According to PBEsol+DMFT, HfCrRuAl [F-43m] has a long-time d-shell moment in the paramagnet (maximum over sites) of 3.073 μ_B and a max. instantaneous d moment of 3.369 μ_B.